Computed values

Crystal, System, Functional, Remark, Result
"GaN (wurtzite), Ca content 8.33% and Zr content 8.33% of cation sites", "(0001) film at 0% biaxial strain, one quasi-random Ga40Ca4Zr4N48 cell, lowest unconstrained path found for polarization reversal in 48 formula units", LDA, not checked against measurements, polarisation switching barrier 92.8 meV per formula unit
"Pca2₁ HfO2 with 6.25% Tb on cation sites, compensated by vacancies on 1.56% of O sites", "stress-free, one quasi-random Hf30Tb2O63 cell, uniform polarization reversal with oxygen crossing the cation planes, through Pbcm", PBEsol, not checked against measurements, "polarisation switching barrier 161.9 meV per formula unit; energy difference between the reversed and initial states at fixed dopant positions 3.2 meV per formula unit; spontaneous polarisation along c, taken as half the switched charge 66.9 μC cm⁻²"
polar orthorhombic (Pca21) ZrO2 with Ti on 12.5% of the cation sites, "(111) film at +2% biaxial strain, one quasi-random Zr28Ti4O64 cell, lowest unconstrained path found for polarization reversal in 32 formula units", r2SCAN, not checked against measurements; the polar phase is strongly distorted, polarisation switching barrier 2.8 meV per formula unit
polar orthorhombic (Pca21) HfO2 with Sc on 6.25% of the cation sites and compensating vacancies on 1.56% of the O sites, "(001) film at -1% biaxial strain, one quasi-random Hf30Sc2O63 cell, uniform polarization reversal with the polar and spacer layers swapping roles", r2SCAN, not checked against measurements, "polarisation switching barrier 72.3 meV per formula unit; energy difference between the reversed and initial states at fixed dopant positions 14.6 meV per formula unit; spontaneous polarisation along c, taken as half the switched charge 51.5 μC cm⁻²"
wurtzite ZnO with La on 4.17% of the cation sites and compensating vacancies on 2.08% of the cation sites, "stress-free, one quasi-random Zn45La2O48 cell, lowest unconstrained path found for polarization reversal in 48 formula units", r2SCAN, not checked against measurements, polarisation switching barrier 49.1 meV per formula unit
"AlN (wurtzite), Ca content 8.33% and Ti content 8.33% of cation sites", "(0001) film at 0% biaxial strain, one quasi-random Al40Ca4Ti4N48 cell, lowest unconstrained path found for polarization reversal in 48 formula units", r2SCAN+rVV10, not checked against measurements, polarisation switching barrier 82.1 meV per formula unit
wurtzite AlN with Ca on 8.33% of the cation sites and Hf on 8.33% of the cation sites, "(0001) film at -2% biaxial strain, one quasi-random Al40Ca4Hf4N48 cell, uniform polarization reversal through the layered hexagonal structure", PBEsol, not checked against measurements, "polarisation switching barrier 470.3 meV per formula unit; energy difference between the reversed and initial states at fixed dopant positions 16.9 meV per formula unit; spontaneous polarisation along c, taken as half the switched charge 132.6 μC cm⁻²"
wurtzite Zn0.67Mg0.33O with La on 4.17% of the cation sites and compensating vacancies on 2.08% of the cation sites, "stress-free, one quasi-random Zn29Mg16La2O48 cell, uniform polarization reversal through the layered hexagonal structure", LDA, not checked against measurements, "polarisation switching barrier 43.1 meV per formula unit; energy difference between the reversed and initial states at fixed dopant positions 0.0 meV per formula unit; spontaneous polarisation along c, taken as half the switched charge 75.7 μC cm⁻²"
wurtzite AlN with oxygen substituted on 6.25% of anion sites and a compensating cation-vacancy concentration of 2.08% of cation sites, "(0001) film at +3% biaxial strain, Al47N45O3 cell, uniform polarization reversal through the layered hexagonal structure", PBEsol, not checked against measurements, polarisation switching barrier 165.1 meV per formula unit; energy difference between the reversed and initial states at fixed dopant positions 0.0 meV per formula unit
polar orthorhombic (Pca21) ZrO2 with La on 3.12% of the cation sites and Cl on 1.56% of the anion sites, "stress-free, one quasi-random Zr31LaO63Cl cell, uniform polarization reversal through the tetragonal structure", HSE06 on r2SCAN+rVV10 geometries, not checked against measurements, polarisation switching barrier 52.5 meV per formula unit
"HfO2:(Sc,V) in the polar Pca2₁ phase, on 3.12% and 3.12% of cation sites respectively", "stress-free, one quasi-random Hf30ScVO64 cell, uniform polarization reversal through the tetragonal structure", HSE06 on r2SCAN+rVV10 geometries, not checked against measurements, polarisation switching barrier 49.7 meV per formula unit
"ZrO2:(Al,V) in the polar Pca2₁ phase, on 3.12% and 3.12% of cation sites respectively", "stress-free, one quasi-random Zr30AlVO64 cell, uniform polarization reversal with oxygen crossing the cation planes, through Pbcm", r2SCAN, not checked against measurements, "polarisation switching barrier 141.5 meV per formula unit; energy difference between the reversed and initial states at fixed dopant positions -3.1 meV per formula unit; spontaneous polarisation along c, taken as half the switched charge 77.0 μC cm⁻²"